Ca adatom on free-standing 1H-MoTe2 monolayer with a Mo monovacancy
functional: HSE06+rVV10 on r2SCAN+rVV10 geometries
remark: not checked against measurements; a trap on the path costs more to leave; leaving the opening costs more
permeation barrier across the sheet, referenced to the landing site: 0.46 eV

single Sr atom on Se-deficient freestanding monolayer InSe, one Se atom removed from the top surface
functional: HSE06+rVV10 on r2SCAN+rVV10 geometries
remark: not checked against measurements; a trap on the path costs more to leave; leaving the opening costs more
Ea for penetration of the sheet from above, from the landing site: 1.02 eV
bottom-to-top penetration barrier (Eb) from the as-landed adsorbed state: 1.27 eV

one Sc atom on an ideal, vacancy-free InSe ML membrane (freestanding)
functional: r2SCAN+rVV10
remark: not checked against measurements
permeation barrier across the sheet, referenced to the landing site: 1.00 eV

individual Ga atom on a free-standing 1H-MoSe2 monolayer in which O occupies one Se site of the upper Se plane
functional: RPBE on r2SCAN+rVV10 geometries
remark: not checked against measurements
Ea for penetration of the sheet from above, from the landing site: 3.81 eV
bottom-to-top penetration barrier (Eb) from the as-landed adsorbed state: 3.49 eV

one Cs atom on free-standing monolayer 1H-MoS2 with Nb in place of one Mo
functional: rev-vdW-DF2 on r2SCAN+rVV10 geometries
remark: not checked against measurements
permeation barrier across the sheet, referenced to the landing site: 14.90 eV

1T-PtSe2 monolayer, free-standing, with adjacent upper-face and lower-face Se vacancies at minimum separation and one Sr atom
functional: HSE06+rVV10 on r2SCAN+rVV10 geometries
remark: not checked against measurements; leaving the opening costs more
permeation barrier across the sheet, referenced to the landing site: 1.53 eV

single Re atom on freestanding 1H-NbS2 monolayer with one S vacancy in the top S layer
functional: rev-vdW-DF2
remark: not checked against measurements; a trap on the path costs more to leave; from below, a trap on the path costs more to leave
Ea for penetration of the sheet from above, from the landing site: 1.43 eV
bottom-to-top penetration barrier (Eb) from the as-landed adsorbed state: 0.99 eV

one Cl atom on free-standing monolayer h-BN with a six-atom pore (one ring) whose 6 edge atoms are each terminated by one H
functional: rev-vdW-DF2 on r2SCAN+rVV10 geometries
remark: r2SCAN+rVV10 missed the one such barrier measured; partly strain, at r2SCAN+rVV10's lattice constant
activation energy for crossing the sheet from the site where it lands: 0.72 eV
energy of the penetration transition state with respect to the isolated atom: -0.19 eV
energy at the through-sheet transition state with respect to half a Cl2 molecule: 1.23 eV
energy relative to an adatom on the pristine sheet, at the transition state for passing through: 0.56 eV

free-standing monolayer h-BN with a Stone-Wales defect and one adsorbed Sc atom
functional: HSE06+rVV10 on r2SCAN+rVV10 geometries
remark: not checked against measurements; a trap on the path costs more to leave; from below, a trap on the path costs more to leave; the highest hop lies on one face, not in the crossing
Ea for penetration of the sheet from above, from the landing site: 3.56 eV
bottom-to-top penetration barrier (Eb) from the as-landed adsorbed state: 0.67 eV

individual Pb atom on a free-standing 1H-TaS2 monolayer in which O occupies one S site of the upper S plane
functional: r2SCAN+rVV10 on rev-vdW-DF2 geometries
remark: not checked against measurements; noisy, as this method makes the sheet falsely magnetic
Ea for penetration of the sheet from above, from the landing site: 5.19 eV
bottom-to-top penetration barrier (Eb) from the as-landed adsorbed state: 5.14 eV

Cu adatom on free-standing 1H-WSe2 monolayer with a W monovacancy
functional: RPBE on r2SCAN+rVV10 geometries
remark: not checked against measurements; assumes that the spin changes freely; leaving the opening costs more
Ea for penetration of the sheet from above, from the landing site: 0.08 eV
bottom-to-top penetration barrier (Eb) from the as-landed adsorbed state: 0.08 eV

single Zn atom on freestanding 1T-TiS2 monolayer with one S vacancy in the top S layer
functional: r2SCAN+rVV10
remark: not checked against measurements; assumes that the spin changes freely
Ea for penetration of the sheet from above, from the landing site: 1.54 eV
bottom-to-top penetration barrier (Eb) from the as-landed adsorbed state: 1.35 eV

single Zr atom on S-deficient freestanding monolayer GaS, one S atom removed from the top surface
functional: RPBE on r2SCAN+rVV10 geometries
remark: not checked against measurements; may not be converged; a trap on the path costs more to leave; from below, a trap on the path costs more to leave; leaving the opening costs more
Ea for penetration of the sheet from above, from the landing site: 0.94 eV
bottom-to-top penetration barrier (Eb) from the as-landed adsorbed state: 0.12 eV

one Br atom on free-standing monolayer 1H-MoS2 with a double S vacancy spanning both faces at minimum separation
functional: r2SCAN+rVV10
remark: r2SCAN+rVV10 missed the one such barrier measured; bonds of the sheet break open; new bonds form within the sheet; the atom probably desorbs more easily than it passes
activation energy for crossing the sheet from the site where it lands: 3.97 eV

one Re atom on free-standing monolayer 1H-WS2 with two neighbouring empty S columns
functional: rev-vdW-DF2 on r2SCAN+rVV10 geometries
remark: not checked against measurements; a trap on the path costs more to leave; leaving the opening costs more
permeation barrier across the sheet, referenced to the landing site: 1.67 eV

one N atom on free-standing graphene with a Stone-Wales defect
functional: RPBE-D3(0) on r2SCAN+rVV10 geometries
remark: r2SCAN+rVV10 missed the one such barrier measured; bonds of the sheet break open; a trap on the path costs more to leave; only between two bound sites, not for getting free; leaving the opening costs more; partly strain, at r2SCAN+rVV10's lattice constant
activation energy for crossing the sheet from the site where it lands: 1.47 eV

single Mn atom on unsupported pristine trigonal-prismatic (1H) monolayer WSe2 at 2% equibiaxial tensile strain
functional: r2SCAN+rVV10
remark: not checked against measurements; assumes that the spin changes freely
permeation barrier across the sheet, referenced to the landing site: 1.05 eV
through-plane migration barrier across the sheet from the deepest site: 1.09 eV

single Re atom on freestanding 1H-WSe2 monolayer with one Se vacancy in the top Se layer
functional: r2SCAN+rVV10
remark: not checked against measurements; from below, a trap on the path costs more to leave; assumes that the spin changes freely; leaving the opening costs more
Ea for penetration of the sheet from above, from the landing site: 2.50 eV
bottom-to-top penetration barrier (Eb) from the as-landed adsorbed state: 0.67 eV

Zr adatom on free-standing 1H-WS2 monolayer with a WS_6 vacancy, one W removed with all six nearest S
functional: HSE06+rVV10 on r2SCAN+rVV10 geometries
remark: not checked against measurements; the empty opening is metastable; leaving the opening costs more
permeation barrier across the sheet, referenced to the landing site: 0.25 eV

free-standing defect-free h-BN monolayer with one Ti adatom, at 6% biaxial tensile strain
functional: r2SCAN+rVV10
remark: not checked against measurements; assumes that the spin changes freely
permeation barrier across the sheet, referenced to the landing site: 3.03 eV